{"compound": "isolated slab with 6 metal-atom layers built from bulk P21/c ZrO2 in the (001) orientation", "system": "O-to-N exchange at 3:2, 1× per face per 27 Å² cell", "method": "r2SCAN on r2SCAN+rVV10 geometries", "remark": "not checked against measurements", "specific surface energy (mean of both faces, relative to the crystal and free NH3 and H2O at 0 K) [J/m2]": 4.80, "total energy referenced to the monoclinic (P21/c) bulk crystal and isolated NH3 and H2O at T = 0 K [meV per cation]": 1340.0, "E_sub per 2 N replacing 3 O (bare film reference, NH3 source, H2O by-product, negative if favorable) [eV]": 5.393, "abs(E_vac(top face) − E_vac(bottom face)) [eV]": 0.00}
{"compound": "isolated slab with 12 metal-atom layers built from bulk P21/c HfO2 in the (010) orientation", "system": "nothing adsorbed on either face", "method": "one-shot HSE06 on r2SCAN+rVV10 orbitals and geometries", "remark": "not checked against measurements", "specific surface energy (mean of both faces) [J/m2]": 1.46, "ΔE_tot w.r.t. the bulk P21/c phase [meV per cation]": 199.6}
{"compound": "a free-standing (100) film of 6 cation layers cut from polar orthorhombic (Pca21) Hf0.5Zr0.5O2", "system": "polar axis c, Hf and Zr in alternate planes, at +1.5% biaxial strain, bare", "method": "one-shot HSE06 on r2SCAN+rVV10 orbitals and geometries", "remark": "not checked against measurements; it may have no barrier to the lower form; only metastable", "specific surface energy (mean of both faces, relative to the equally strained crystal) [J/m2]": 1.44, "energy above the unstrained bulk P21/c phase [meV per cation]": 482.3}